WMo$_{2}$ (space group Fmmm), fixed NbMo$_{2}$ cell by AM05 → N(E) within ~0.2 eV of E$_{F}$ 0.545 states/eV per atom, mean Fermi speed 7.504 10⁵ m/s
MgPbO$_{2}$, two-dimensional structure, under an in-plane biaxial strain of +1.5% by PBE+D3 (remark: doubtful) → VBM depth below vacuum 4.25 eV